* ScAgTe2 (P-3m1): r2SCAN+D3(BJ)-ATM mean atomic volume 26.0 Å³ per atom
* SrNiSnPb2 (I4mm): PET-OMat-S (machine-learned potential) mean atomic volume 27.2 Å³ per atom